Simulation summary

We ran HSE06 hybrid DFT on NaTm(SO4)2 (space group P21/m) and found that its electronic permittivity is 2.52, its refractive index is 1.59, its birefringence is 0.057, its reflectance below the gap is 0.052 and its electronic polarisability is 12.0 Å³ per formula unit.
When orthorhombic AgTbBaTe$_3$ (space group Cmcm, No. 63) (T = 300 K) is calculated with r2SCAN+rVV10, the frequency below which heat is carried in 100 nm grains (50%) is 36 cm-1 and the frequency below which heat is carried in 100 nm grains (90%) is 92 cm-1.
We ran r2SCAN meta-GGA on CdZn4O5 (space group I-4m2) (at 300 K) and found that its frequency below which heat is carried (50%) is 73 cm-1 and its frequency below which heat is carried (90%) is 159 cm-1.
We ran r2SCAN meta-GGA on SrYCuS3 (space group P21/m) and found that its mean on site force constant (Sr) is 72 N/m, its mean on site force constant (Y) is 142 N/m, its mean on site force constant (Cu) is 57 N/m and its mean on site force constant (S) is 106 N/m.
When orthorhombic Bi$_2$TeSe$_2$ (space group Immm, No. 71) is calculated with HSE06 hybrid DFT, the electronic permittivity is 21.7, the refractive index is 4.66, the birefringence is 0.969, the reflectance below the gap is 0.418 and the electronic polarisability is 34.8 Å³ per formula unit.
When rhombohedral AuOF (space group R$\bar{3}$, No. 148) is calculated with r2SCAN meta-GGA (remark: without LO-TO splitting), the top optical phonon is 677 cm-1.
We ran HSE06 + spin-orbit coupling on hexagonal BaNaP (space group P$\bar{6}$2m, No. 189) and found that its undoped Seebeck coefficient (900 K) is -359 μV/K.
When valence-band holes in monoclinic VGaO$_4$ (space group C2/m, No. 12) is calculated with r2SCAN + spin-orbit coupling, the highest power factor over relaxation time (300 K) is 18 ×10¹⁰ W/(m K² s), the highest power factor over relaxation time (600 K) is 33 ×10¹⁰ W/(m K² s) and the highest power factor over relaxation time (900 K) is 43 ×10¹⁰ W/(m K² s).
When electrons in Na2ZnGeO4 (space group Pc) is calculated with r2SCAN + spin-orbit coupling, the Seebeck coefficient at 900 K (doping 1e+18 per cm³) is -514 μV/K, the Seebeck coefficient at 900 K (doping 1e+19 per cm³) is -318 μV/K and the Seebeck coefficient at 900 K (doping 1e+20 per cm³) is -140 μV/K.
We ran HSE06 + spin-orbit coupling on electrons in BaMgAsF (space group P4/nmm) and found that its Seebeck coefficient at 300 K (doping 1e+18 per cm³) is -397 μV/K, its Seebeck coefficient at 300 K (doping 1e+19 per cm³) is -208 μV/K and its Seebeck coefficient at 300 K (doping 1e+20 per cm³) is -70 μV/K.
We ran HSE06 + spin-orbit coupling on AgCuGa2O4 (space group P-6m2) and found that its undoped Seebeck coefficient (a, 900 K) is -353 μV/K and its undoped Seebeck coefficient (c, 900 K) is -959 μV/K.
We ran r2SCAN meta-GGA on monoclinic ordered Hg$_{0.5}$Zn$_{0.5}$S (space group Cm, No. 8) and found that its strongest Raman line is 65 cm-1, its strongest Raman line percent of area is 28, its strongest Raman line efficiency is 760 ×10⁻⁹ per cm per sr, its total Raman efficiency is 2700 ×10⁻⁹ per cm per sr and its mean electronic permittivity is 7.09.
When monoclinic MgCa$_2$SrF$_8$ (space group P2/m, No. 10) is calculated with r2SCAN meta-GGA (remark: without LO-TO splitting), the top optical phonon is 415 cm-1.
We ran r2SCAN+rVV10 on rhombohedral Ca$_8$SrSb$_6$ (space group R$\bar{3}$, No. 148) (remark: without LO-TO splitting) and found that its top optical phonon is 215 cm-1.
When tetragonal AgHf$_2$ (space group I4/mmm, No. 139) is calculated with r2SCAN meta-GGA, the mean phonon frequency (Hf) is 121 cm-1 and the mean phonon frequency (Ag) is 94 cm-1.
When AsTe (space group Fm-3m) is calculated with r2SCAN+rVV10, the vibrational free energy (50 K) is 17 meV/atom, the vibrational free energy (100 K) is 9 meV/atom, the vibrational free energy (200 K) is -21 meV/atom, the vibrational free energy (298 K) is -63 meV/atom, the vibrational free energy (600 K) is -236 meV/atom and the vibrational free energy (1000 K) is -526 meV/atom.